Simulation summary

Within RPBE, O at the coincidence interface of Ir(111) with N-terminated WC-type TaN(0001) (one solute atom per 1.02 nm², matched at 16:13 surface cells, rotated by 13.9°, TaN strained by 2.7% and 2.7%) (remark: not checked against measurements; an idealized interface, with no sites tried inside the TaN) is found to have an impurity segregation energy from substitutional solution in bulk iridium, energetically most favourable site (negative if bound) of -2.29 eV.
Ru at the coherent interface of Ir(111) with Ru(0001) (in place of iridium at 1.1 Å from the interface, solute coverage of one atom per 0.77 nm², 1 surface cells matched to 1, twisted by 0°, ruthenium under 0.5% and 0.5% strain) was studied in DFT (r2SCAN) (remark: not checked against measurements; an idealized interface, with no sites tried inside the Ru), where its segregation energy relative to a substitutional site in bulk Ir (negative = favorable segregation) equals 0.15 eV.
Within DFT (r2SCAN), Ge at the Ir(111)/TiN(111) coincidence interface with Ti-terminated TiN (solute coverage 1 atom per 1.02 nm², 16:13 coincidence cell, 13.9° rotation, TiN strained 0.8% and 0.8%) (remark: not checked against measurements; an idealized interface, with no sites tried inside the TiN) is found to have an impurity segregation energy from substitutional solution in bulk iridium, energetically most favourable site (negative if bound) of -0.24 eV.
P at the coincidence interface of Ir(111) with Al-terminated α-Al2O3(0001) (one solute atom per 0.77 nm², matched at 3:1 surface cells, rotated by 30°, Al2O3 strained by -1.1% and -1.1%) was studied in DFT-PBEsol (remark: not checked against measurements; an idealized interface, with no sites tried inside the Al2O3; the cell's two interfaces act on each other across the thin layer), where its impurity segregation energy from substitutional solution in bulk iridium, energetically most favourable site (negative if bound) equals -1.30 eV.
Within RPBE, ruthenium at the coincidence-lattice interface of iridium (111) with the (0001) face of β-phase Si3N4 (solute coverage 1 atom per 1.60 nm², 25:3 coincidence cell, 30° rotation, Si3N4 strained 3.2% and 3.2%) (remark: not checked against measurements; an idealized interface, with no sites tried inside the Si3N4) is found to have an impurity segregation energy from substitutional solution in bulk iridium, energetically most favourable site (negative if bound) of -0.06 eV.